DFT results

DFT-PBEsol run on zinc blende GaN with In on 4.17% of the cation sites, stress-free, one quasi-random Ga46In2N48 cell (remark: the same calculation in HSE06 missed its lab check) finished: calculated energy gap (counting any defect levels) = 1.57 eV
HSE06 on r2SCAN+rVV10 geometries run on La-doped wurtzite GaN with La on 8.33% of cation sites, (0001) film, biaxial strain ε = -1%, one quasi-random cation arrangement in a Ga44La4N48 cell (remark: this method missed its lab check) finished: calculated energy gap (counting any defect levels) = 2.84 eV
DFT-HSE06 run on P21/c Hf0.5Zr0.5O2 with 6.25% of the cations replaced by Lu, charge-balanced by O vacancies at 1.56% site concentration, stress-free, Hf15Zr15Lu2O63 SQS supercell, one configuration (remark: not checked against measurements) finished: calculated energy gap (counting any defect levels) = 5.00 eV
DFT-r2SCAN run on Lu-doped wurtzite AlN with Lu on 33.3% of cation sites, (0001) film, biaxial strain ε = -1%, one quasi-random cation arrangement in an Al32Lu16N48 cell (remark: the same calculation in HSE06 missed its lab check) finished: calculated energy gap (counting any defect levels) = 3.63 eV
HSE06 on r2SCAN+rVV10 geometries run on Y-doped wurtzite Al0.75Sc0.25N with Y on 8.33% of cation sites, (0001) film, biaxial strain ε = -3%, one quasi-random cation arrangement in an Al32Sc12Y4N48 cell (remark: this method missed its lab check) finished: calculated energy gap (counting any defect levels) = 4.60 eV
DFT-r2SCAN run on t-phase (P42/nmc) Hf0.25Zr0.75O2 with an uncompensated O-vacancy concentration of 1.56% of O sites, stress-free, Zr24Hf8O63 SQS supercell, one configuration (remark: not checked against measurements) finished: calculated energy gap (counting any defect levels) = 1.62 eV
HSE06 on r2SCAN+rVV10 geometries run on NaCl-type AlN with Gd substituting 25% of the cations, stress-free, Al36Gd12N48 SQS supercell, one configuration (remark: this method missed its lab check; 4f levels left out) finished: calculated energy gap (counting any defect levels) = 2.85 eV
HSE06 on r2SCAN+rVV10 geometries run on Hf0.5Zr0.5O2:Mn (Pca2₁, 3.12% cation-site substitution, 1.56% of O sites vacant for charge balance), mechanically free, single SQS configuration Zr16Hf15MnO63, uniform polarization flip, spacer layers turn polar and polar layers turn into spacers (remark: another path to the same state is lower) finished: calculated energy gap (at the transition state) = 3.50 eV